native oxide of molybdenum, modeled as amorphous MoO3 with 4.1 OH per nm², reaction O-H* + Hf(NO3)4 → O-Hf(NO3)3* + HNO3, supercell area 1.46 nm², p_gas = 10 Pa; transition-state theory on ωB97M-V//r2SCAN+rVV10 (remark: r2SCAN+rVV10 missed its lab check on sticking probabilities; one patch of a glass that a learned potential made); Arrhenius activation energy of the reaction from the adsorbed state at 250 °C 0.68 eV; decadic logarithm of the rate coefficient in s⁻¹ for reaction out of the adsorbed state at 250 °C 7.6; log10 of the reaction probability per impingement at T = 250 °C -2.8
bare TiN(100), bis(ethylcyclopentadienyl)ruthenium adsorbed, 1.16 nm² cell; r2SCAN+rVV10 (remark: its electronic state is in doubt); minimum C(molecule)–Ti(surface) distance 2.78 Å; net Bader charge of the adsorbed molecule -0.08 e
RuCp2 adsorbed on bare W(110), coverage 0.88 per nm², intact; r2SCAN+rVV10 (remark: partly dissociated, with a bond stretched by over 18%); surface deformation energy 0.42 eV; deformation energy of the adsorbate 7.30 eV; interaction energy between the deformed adsorbate and the deformed surface -10.74 eV; adsorption energy contribution from nonlocal vdW correlation -1.18 eV
InGaZnO4 in P2/m, Si on Ga's site next to a vacancy of Ga, Ga and Zn ordered in rows, charge -1, spin 1/2, about C1 symmetry, nucleus: Si with 4 O at 1.60 to 1.68 Å, part of the defect, 5.35 Å from the atom with the most spin; HSE06 hybrid DFT (remark: this charge is never the stable one); Voronoi spin population of the atom 0.000 electrons
orthorhombic dinickel silicide in Pnma, Al on the Ni site, Ni site, Wyckoff 4c, nearest neighbor Si, dNN = 2.29 Å; RPBE + defect scattering theory (remark: not checked against measurements); isotropic average of the dilute-limit defect resistivity per at.% 14.7 μΩ cm per at.%
gas-phase reaction CH3C(CH2)NCH2 → CH2CCH2 + CH2NH; CCSD(T)//PBE0-D3(BJ) (remark: not checked against measurements); 298 K enthalpy of reaction 143.0 kJ/mol
(001)-oriented polar orthorhombic ZrO2 (space group Pca2_1) between short-circuited carbon-terminated TaC(111) electrodes, slab spanning 8 cation planes, NaCl-structure TaC constrained to the film's in-plane lattice, one domain, abrupt interfaces, P referenced to cubic fluorite and directed away from the interface where plane numbering starts; r2SCAN+rVV10 (remark: not checked against measurements; an electrode reconstructed); average Bader charge of the cations in cation plane 7 2.67 e; average Bader charge of the cations in cation plane 8 2.51 e
Be-Si co-doped wurtzite AlN with 16.7% Be and 16.7% Si on the cation sites, cell and ions relaxed to zero stress, single Al32Be8Si8N48 SQS cell; r2SCAN+rVV10; mean Born effective charge of aluminum at right angles to the c axis 2.56 e; average Born effective charge of Al, ∥ c 2.73 e; mean Born effective charge of beryllium at right angles to the c axis 1.80 e; average Born effective charge of Be, ∥ c 1.84 e; mean Born effective charge of silicon at right angles to the c axis 3.08 e; average Born effective charge of Si, ∥ c 3.23 e
1T-Nb2CS2 in P-3m1, structure optimized with r2SCAN; HSE06 + Boltzmann transport with a constant mean free path (remark: the same calculation in r2SCAN missed its lab check; without dispersion, so weakly bound layers or chains may lie too far apart; so anisotropic that a polycrystal's value can lie far from the mean; numerically unsure, as it hardly conducts in one direction); ordinary low-field Hall coefficient RH for B ∥ a at 295 K (negative for electrons) -5.46 ×10⁻¹⁰ m³/C; normal Hall coefficient at 295 K in a weak magnetic field parallel to c (negative for n-type conduction) -5.28 ×10⁻¹⁰ m³/C; direction-averaged ordinary low-field Hall coefficient RH at 295 K (negative for electrons) -5.40 ×10⁻¹⁰ m³/C
H_O at the 180° domain wall on (010) in polar orthorhombic HfO2 (space group Pca2_1), locally Pbca wall with tetragonal-mode reversal but no polar-layer shift, moving with O going through the metal plane, one q = +1 defect per 53 Å² of wall, located at (0.25, 0.75, 0.25) in the non-polar parent cell, 3-fold O site; LDA on r2SCAN+rVV10 geometries (remark: not checked against measurements; uncorrected for its images' field, which can attract the wall); energy barrier for the domain wall to step through the defect in the easier direction 0.790 eV; activation energy for the domain wall to step through the defect (harder direction) 0.869 eV; overall barrier to wall passage through the defect, lower-barrier direction 0.977 eV; highest overall energy barrier for domain-wall motion past the defect in the harder direction 0.979 eV
pristine copper (111) substrate, Cl atom (in Cl5Si2; bonded to Si; Cl-Si 2.07 Å) of reacted Si2Cl6 (split into Cl5Si2 (on Cu) and Cl (on Cu)), θ = 1.14 nm⁻²; RPBE ΔSCF on r2SCAN+rVV10 geometries (remark: not checked against measurements; other products may be lower); Cl 2p3/2 XPS chemical shift referenced to Cl bonded to Si in the free Si2Cl6 molecule after addition of the adsorbate-free surface's work function -2.11 eV
baddeleyite (zirconia), F-Al pair (F_O–Al_Zr), charge state 0, at the O site coordinated by 3 Zr at 2.05–2.16 Å; r2SCAN meta-GGA (remark: such values missed their lab check); initial-state O 1s BE shift vs. pristine bulk (one atom, 3.3 Å from defect center) 0.07 eV; initial-state O 1s BE shift vs. pristine bulk (one atom, 3.4 Å from defect center) -0.01 eV; initial-state O 1s BE shift vs. pristine bulk (one atom, 3.6 Å from defect center) -0.05 eV; initial-state O 1s BE shift vs. pristine bulk (one atom, 3.7 Å from defect center) 0.08 eV; initial-state chemical shift of the O 1s binding energy with respect to the defect-free host, averaged over 2 atoms located 3.8 Å from the center of the defect 0.04 eV; initial-state O 1s BE shift vs. pristine bulk (one atom, 5.2 Å from defect center) 0.14 eV
Si in Fd-3m, recoiling Si atom, bonded to 4 Si, 144-atom cell at 0 K, kicked along [0.77 -1 0.16], 43° from pointing at a bonded neighbour, on a line that passes 0.7 Å from the Si atom 3.8 Å ahead, one trajectory after a recoil of 14.3 eV; RPBE on r2SCAN geometries (remark: not checked against measurements); max. PE over trajectory frames (perfect lattice taken as zero) 10.86 eV
tetragonal (P42/nmc) HfO2 with Al on 12.5% of the cation sites and compensating vacancies on 3.12% of the O sites, with the dopants clustered on neighbouring sites, stress-free, Hf28Al4O62 cell; DFT (PBEsol) (remark: not checked against measurements; the tetragonal cell is distorted, and is tetragonal only on average); shortest pseudocubic lattice parameter 5.017 Å; intermediate pseudocubic lattice parameter 5.038 Å; longest pseudocubic lattice constant 5.189 Å
SiHBr2* → SiBr2* + H* on the Si-terminated (10-11) surface of hexagonal MoSi2; optB88-vdW//rev-vdW-DF2 (remark: the same calculation in rev-vdW-DF2 missed its lab check; the surface itself rearranges; no saddle, as the path falls straight to the products; the top lies below the separated reactants or products); energy barrier of the proposed pathway from the adsorbed reactant -0.06 eV
gaseous Zr(OMe)4(NH3), name: amminetetramethoxozirconium; ωB97M-V//ωB97X-D3(BJ) (remark: not checked against measurements); vertical ionization potential 9.28 eV; first adiabatic ionization energy 8.10 eV